Simulation summary

orthorhombic AgFeF4 in Cmcm, #63 by HSE (remark: not the ground state) -> computed largest gap near E_F 3.061 eV, computed E_gap (HOMO-LUMO) 3.061 eV, largest on-site spin moment 4.252 μB
PbGe2Br6 in C2/m, sheet, 2 layers by r²SCAN -> average electron effective mass 0.31 m_e
tetragonal Nb2RhCo in P4/mmm, #123 by GGA-PBEsol -> lowest Γ-point phonon frequency excluding acoustic modes (imaginary reported as negative) 118.0 cm^-1
monoclinic MgBrAt in C2/m, #12 by LDA (VWN) -> average electron effective mass 0.20 m_e